Simulation summary

ilmenite polymorph of NaNbO3, at zero stress by DFT (LDA) (remark: not checked against measurements; the ilmenite-type cell's phonons weren't tested) -> relative phase energy E − E(perovskite) 69.6 meV per formula unit
SrTiO3 in its defect-pyrochlore form, at zero stress by HSE06 on r2SCAN+rVV10 geometries (remark: not checked against measurements; the defect-pyrochlore cell's phonons weren't tested) -> relative phase energy E − E(perovskite) 1896.7 meV per formula unit
ilmenite polymorph of NdLuO3, at zero stress by DFT (LDA) (remark: not checked against measurements; the ilmenite-type cell's phonons weren't tested) -> relative phase energy E − E(perovskite) 316.3 meV per formula unit
defect-pyrochlore RbTaO3, stress-free by r2SCAN+rVV10 (remark: not checked against measurements; the defect-pyrochlore cell's phonons weren't tested) -> relative phase energy E − E(perovskite) 26.6 meV per formula unit
defect-pyrochlore PbTiO3, stress-free by DFT (LDA) (remark: not checked against measurements; functionals give different forms of the perovskite cell; the defect-pyrochlore cell's phonons weren't tested) -> relative phase energy E − E(perovskite) 521.0 meV per formula unit
ilmenite polymorph of YAlO3, at zero stress by DFT-PBEsol (remark: not checked against measurements; the ilmenite-type cell's phonons weren't tested) -> relative phase energy E − E(perovskite) 888.7 meV per formula unit
ilmenite polymorph of PbZrO3, at zero stress by HSE06 on r2SCAN+rVV10 geometries (remark: not checked against measurements; the ilmenite-type cell's phonons weren't tested) -> relative phase energy E − E(perovskite) 90.5 meV per formula unit
4H-type LaInO3, at zero stress by DFT (LDA) (remark: not checked against measurements; the 4H hexagonal cell is probably only metastable; the 4H hexagonal cell's phonons weren't tested) -> relative phase energy E − E(perovskite) 563.3 meV per formula unit